{"compound": "tetragonal Li4SrIn8", "space_group": "I4/mmm, #139", "method": "r2SCAN", "minimum Li–In interatomic distance [Å]": 2.91, "minimum Sr–In interatomic distance [Å]": 3.42}
{"compound": "hcp platinum", "method": "r2SCAN", "minimum Pt–Pt interatomic distance [Å]": 2.73}
{"compound": "tetragonal CsKCa2As2", "space_group": "P4mm, #99", "method": "r2SCAN+rVV10", "minimum Ca–As interatomic distance [Å]": 2.94, "minimum K–As interatomic distance [Å]": 3.51, "minimum Cs–As interatomic distance [Å]": 3.52}
{"compound": "tetragonal BaNd2PtO5", "space_group": "P4/mbm, #127", "method": "r2SCAN", "minimum Pt–O interatomic distance [Å]": 2.01, "minimum Nd–O interatomic distance [Å]": 2.32, "minimum Ba–O interatomic distance [Å]": 2.97}